Simulation summary

## monoclinic MgZn₂Se₃ in Cm, #8
DSH results
theoretical electronic band gap: 3.4 eV